Crystal; System; Theory; Remark; Result
R3m InGaZnO4 with 11.1% of the Zn atoms replaced by Y (1.4×10²¹ cm⁻³); non-SOC calculation, crystal with distinct Ga and Zn layers, ordered array of charge-neutral dopants, undoped lattice constants from r2SCAN; r2SCAN; the same calculation in HSE06 missed its lab check; "optical band gap widening of the undoped host with the same number of electrons in the rigid-band model 1.350 eV; optical effective mass m*_opt from rigidly filling the undoped host's conduction band with as many electrons 0.467 m0; ħω_p (unscreened, undoped host in the RBA, equal electron density) 2.01 eV"
In2O3 (cubic, Ia-3) with 6.25% P occupancy of the In sublattice (1.9×10²¹ cm⁻³); ordered array of neutral impurities, 6 nearest-neighbor O, pure host's r2SCAN lattice, local symmetry 2, spin-orbit coupling neglected; LAK on r2SCAN geometries; "the same calculation in HSE06 missed its lab check; the host is distorted throughout the cell"; "optical band gap widening of the undoped host with the same number of electrons in the rigid-band model 2.298 eV; optical effective mass m*_opt from rigidly filling the undoped host's conduction band with as many electrons 0.726 m0; ħω_p (unscreened, undoped host in the RBA, equal electron density) 2.69 eV"
P63mc GaN containing 1.2×10²¹ cm⁻³ of Ti_Ga substitutional defects (2.78% of Ga sites); neutral-dopant supercell, cell held at the pristine r2SCAN lattice, mirror-only site symmetry, spin-orbit coupling omitted; r2SCAN; "the same calculation in HSE06 missed its lab check; another form is close in energy, and other methods may prefer it; dopant states pin the Fermi level, so the carrier count is an estimate"; "optical band gap widening of the undoped host with the same number of electrons in the rigid-band model 0.595 eV; optical effective mass m*_opt from rigidly filling the undoped host's conduction band with as many electrons 0.280 m0; ħω_p (unscreened, undoped host in the RBA, equal electron density) 0.981 eV"
heavily tin-doped InAs (F-43m, 1.1×10²¹ dopant atoms/cm³ on 6.25% of the arsenic sites); without spin-orbit coupling, r2SCAN+rVV10 cell size and shape kept as before doping, periodically spaced neutral dopants; r2SCAN; the same calculation in HSE06 missed its lab check; "rigid-band blue shift of the absorption edge of the undoped host at the same hole density 0.555 eV; plasma effective mass of holes (undoped host, rigid bands, same carrier density) 0.499 m0; bare plasma frequency ω_p of the pristine host under rigid-band p-type doping to the same carrier density 1.75 eV"
cubic ZnS (F-43m) doped with I on 1.56% of the S sites (4.0×10²⁰ cm⁻³); periodically repeated neutral dopants, lattice constants fixed at the undoped r2SCAN values, no SOC; TASK on r2SCAN geometries; the same calculation in HSE06 missed its lab check; "optical band gap widening of the undoped host with the same number of electrons in the rigid-band model 0.703 eV; optical effective mass m*_opt from rigidly filling the undoped host's conduction band with as many electrons 0.399 m0; ħω_p (unscreened, undoped host in the RBA, equal electron density) 1.17 eV"
W_Mg-doped MgZnO2 (Pmc2_1, 3.12% of Mg sites, 6.6×10^20 cm^-3); long-range-ordered alloy, q = 0 dopant with periodic images, r2SCAN lattice of the undoped host, site point group m, no SOC; TASK on r2SCAN geometries; "the same calculation in HSE06 missed its lab check; another form is close in energy, and other methods may prefer it"; "optical band gap widening of the undoped host with the same number of electrons in the rigid-band model 0.695 eV; optical effective mass m*_opt from rigidly filling the undoped host's conduction band with as many electrons 0.459 m0; ħω_p (unscreened, undoped host in the RBA, equal electron density) 1.41 eV"
InSb (F-43m) with Zn on 6.25% of the In sites (9.0×10²⁰ cm⁻³); periodic array of neutral dopants, at the undoped r2SCAN+rVV10 lattice, no spin-orbit coupling; TASK on r2SCAN geometries; the same calculation in HSE06 missed its lab check; "blue shift of the absorption edge 0.626 eV; optical effective mass of the valence-band holes 0.389 m0; unscreened free-carrier plasma energy 1.79 eV"
Mg-doped GaAlAs2 (P-4m2, 3.12% of Al sites substituted, 3.4×10²⁰ cm⁻³); ordered alloy, periodic dopants in charge state q = 0, undoped lattice parameters from r2SCAN, w/o SOC; r2SCAN; the same calculation in HSE06 missed its lab check; "rigid-band blue shift of the absorption edge of the undoped host at the same hole density 0.169 eV; plasma effective mass of holes (undoped host, rigid bands, same carrier density) 0.467 m0; bare plasma frequency ω_p of the pristine host under rigid-band p-type doping to the same carrier density 1.00 eV"
Mn-substituted InP (F-43m, 3.12% Mn occupancy on the In site, 6.1×10²⁰ cm⁻³); periodic neutral doping, host r2SCAN-rVV10 lattice, site symmetry -43m, without spin-orbit coupling; LAK on r2SCAN geometries; the same calculation in HSE06 missed its lab check; "rigid-band blue shift of the absorption edge of the undoped host at the same hole density 0.315 eV; plasma effective mass of holes (undoped host, rigid bands, same carrier density) 0.551 m0; bare plasma frequency ω_p of the pristine host under rigid-band p-type doping to the same carrier density 1.24 eV"
I-substituted ZnSe (F-43m, 3.12% I occupancy on the Se site, 6.9×10²⁰ cm⁻³); periodically repeated neutral dopants, lattice constants fixed at the undoped r2SCAN values, no SOC; HSE06 on r2SCAN geometries; this method missed its lab check; "optical band gap widening of the undoped host with the same number of electrons in the rigid-band model 1.325 eV; optical effective mass m*_opt from rigidly filling the undoped host's conduction band with as many electrons 0.370 m0; ħω_p (unscreened, undoped host in the RBA, equal electron density) 1.60 eV"
heavily calcium-doped GaAs (F-43m, 1.4×10²¹ dopant atoms/cm³ on 6.25% of the gallium sites); periodically repeated neutral dopants, lattice constants fixed at the undoped r2SCAN values, no SOC; TASK on r2SCAN geometries; the same calculation in HSE06 missed its lab check; blue shift of the absorption edge 0.562 eV